DFT results

Formula, Case, Theory, Remark, Result
"W/Si(100)-p(2×2) (single adatom, clean surface with buckled dimers)", -, rev-vdW-DF2, "the same calculation in r2SCAN+rVV10 missed its lab check on barriers; it lies within the top layers, so is no ordinary adatom; assumes that the spin changes freely along the path", hopping diffusion barrier in the easiest direction 2.461 eV
Si adatom on a C54 TiSi2(011) slab terminated by Si atoms, "top atoms shifted to the lowest form found in the cut's own cell, with a the shortest axis and c the longest", PBEsol + transition-state theory with r²SCAN vibrations, the same calculation in r2SCAN missed its lab check on pure metals' adatoms; its lowest form is Si vacancy plus 2 × Si adatom; a lower path may exist; this form of the face wouldn't be stable in equilibrium, log10 of the defect's own diffusion coefficient in cm²/s at 300 °C (along [-100]) -8.8
Pd(acac)2 in the solid state, "molecular crystal, sp. gr. P21/c, Z(primitive) = 2", r²SCAN-D4//rev-vdW-DF2, "the same calculation in rev-vdW-DF2 missed its lab check on differences between like compounds; melting and decomposition are ignored; this method overstates metal-organics' vapor pressures, on average over tenfold", log10 of the vapor pressure in Pa (25 °C) -3.7; log10 of the vapor pressure in Pa (100 °C) 0.5; log10 of the vapor pressure in Pa (150 °C) 2.5; log10 of the vapor pressure in Pa (200 °C) 4.0; sublimation temperature at a vapor pressure of 1 Torr 414 K
Mo(110) (clean) vs. a-SiO2 (4.1 OH nm⁻²), "initial uptake of bis(cyclopentadienyl)dihydridomolybdenum after the inhibitor bis(dimethylamino)dimethylsilane (100 Pa; a full layer wherever it stays), partial pressure of the precursor: 10 Pa", transition-state theory on rev-vdW-DF2//r²SCAN+rVV10 (no better than guessing on published processes), "this method missed its lab check on sticking probabilities; first steps on ideal surfaces, not a film's selectivity; one patch of a glass that a learned potential made; the slab has a lower form; this approach missed its lab check on selectivity; uptake on Mo(110) is rough; uptake on SiO2 is rough", log10 of the uptake rate on Mo(110) over that on SiO2 (150 °C) 16.4; log10 of the uptake rate on Mo(110) over that on SiO2 (250 °C) 13.2
gas-phase proton-transfer reaction RuOF4 + HCl → RuOClF3 + HF, -, transition-state theory with Eckart tunneling on CCSD(T)//ωB97X-D3(BJ), "the same calculation in ωB97M-V missed its lab check on rates; part of the path wasn't followed, so the barrier may be higher; its basis overbinds saddles with such heavy atoms, so the barrier is probably too low", "log10 of the rate constant in cm³ molecule⁻¹ s⁻¹ (100 °C, high-pressure limit) -18.4; log10 of the rate constant in cm³ molecule⁻¹ s⁻¹ (200 °C, high-pressure limit) -17.3; log10 of the rate constant in cm³ molecule⁻¹ s⁻¹ (300 °C, high-pressure limit) -16.5; log10 of the rate constant in cm³ molecule⁻¹ s⁻¹ (400 °C, high-pressure limit) -15.9"
interstitial hydrogen in amorphous indium tin zinc oxide (In:Sn:Zn = 3:1:2), independent structural model 1 with 145 atoms, DD-PBE0 + transition-state theory with r²SCAN prefactors, "a learned potential made the glass; the activation energy is too high, to judge by measurements", "log10 of the defect's diffusivity in cm²/s (charge +1, at 100 °C) -17.9; log10 of the defect's diffusivity in cm²/s (charge +1, at 200 °C) -14.6; log10 of the defect's diffusivity in cm²/s (charge +1, at 300 °C) -12.5; log10 of the defect's diffusivity in cm²/s (charge +1, at 400 °C) -10.9"
amorphous InGaZnO_x (In/Ga/Zn molar ratio 1/4/1), "In atom (neighbours O at 2.09, 2.09, 2.14, 2.25 and 2.41 Å; nearest metal Ga at 3.13 Å; 4.89 Å from the defect) at an O vacancy (charge +1; the missing O was bonded to 3 Ga; nearest metals Ga at 1.8 Å, Ga at 2.0 Å, Ga at 2.2 Å, Zn at 2.9 Å and Ga at 2.9 Å)", LAK on r²SCAN geometries, not checked against measurements; a learned potential made the glass; it may ionize in a larger cell; the isotropic part lacks core polarization; this form is never the stable one in HSE06, isotropic ¹¹⁵In hyperfine coupling 79.0 MHz; principal ¹¹⁵In hyperfine value (smallest in size) 78.0 MHz; principal ¹¹⁵In hyperfine value (middle in size) 78.0 MHz; principal ¹¹⁵In hyperfine value (largest in size) 80.0 MHz
C dangling bond (three Si back bonds) near the interface of SiO2 with the polar faces of 4H-SiC, "0.8 Å into the 4H-SiC from interface 2, the C face, (000-1), of 4H-SiC against SiO2, total charge +1, reaction: among the atoms of C-H + H in a bond of the channel, a step that breaks C-H and Si-H and forms C-H and C-Si", HSE06, one path at one site in one model; a more direct path may be much lower; the reactants have a lower arrangement; this method missed its lab check, forward barrier 0.70 eV
Y-doped wurtzite GaN with Y on 33.3% of cation sites, "(0001) film with εxx = εyy = -3% in the film plane, one Ga32Y16N48 SQS supercell, all dipoles reversed together via the layered hexagonal structure", PBEsol, -, spontaneous polarization (half the charge switched along c) 122.0 μC/cm²
threefold-coordinated N with a dangling bond (bonded to three Ga) near the Al2SiO5/GaN(0001) interface, "1.1 Å into the GaN from interface 2, the N face, (000-1), of GaN against Al2SiO5, total charge 0, reaction: N• + H2 → N-H + H", LC-ωPBE, "one path at one site in one model; the start was held apart, and is no minimum; the released atom ends up bonded, not free; a doubtful saddle; no saddle lies above both ends; not checked against measurements", forward barrier 0.00 eV
electron-induced dipolar dissociation of gaseous SnO(OH) into SnO⁺ and OH⁻, -, r²SCAN-D4//ωB97X-D3(BJ), not checked against measurements, thermochemical threshold energy at 0 K 9.98 eV
polar orthorhombic (Pca21) HfO2 with Sr on 3.12% of the cation sites and compensating vacancies on 1.56% of the O sites, "clamped to the polar phase's (001) plane at +3% biaxial strain, in its own lowest orientation, one quasi-random Hf31SrO63 cell", r²SCAN+rVV10, -, volume per cation site 34.51 Å³; mean in-plane stress (positive if tensile) 8.2 GPa